Computed values

Calculations on the [Ru(C6H6O7)(H2O)4]⁺ cation in water (octahedral, doublet, ligand bound by 1 alcohol O and 1 carboxyl O, protonated at carboxyl O ×2; ligand, in any protonation state: citrate) with B3LYP-D4/C-PCM with no outer waters yield a bond length from Ru to the ligand's alcohol O of 1.915 Å, a Ru–O(carboxyl) bond length of 2.042 Å, a r_min(Ru–O_water) of 2.052 Å and a greatest ruthenium–oxygen bond length to an aqua ligand of 2.140 Å.

Calculations on [Ru(C6H5O7)(OH)(H2O)2]⁻(aq) (octahedral, doublet, ligand bound by 1 alcohol O and 2 carboxyl O, protonated at carboxyl O; ligand, in any protonation state: citrate) with B3LYP-D4/C-PCM with no outer waters yield a bond length from Ru to the ligand's alcohol O of 1.967 Å, a Ru–O(carboxy) bond length, shortest of 2.047 Å, a length of the longest ruthenium–carboxyl oxygen bond of 2.079 Å, a Ru–O(hydroxo) bond length of 1.962 Å and a Ru–O_w bond distance of 2.149 Å.